Within r2SCAN meta-GGA, cubic HfNb3Co8Ru4 (Pm-3m, no. 221) (remark: doubtful) is found to have a volume of 13.8 Å³ per atom. monoclinic Ba6Sr5CaMg4 (C2/m, no. 12) (+1% isotropic strain within the (010) plane) was studied in MACE-MPA-0 (machine-learned potential), where its volume equals 48.5 Å³ per atom.